DFT results

Sc₅SbS₄ (space group Immm, No. 71) by r2SCAN → B0 95 GPa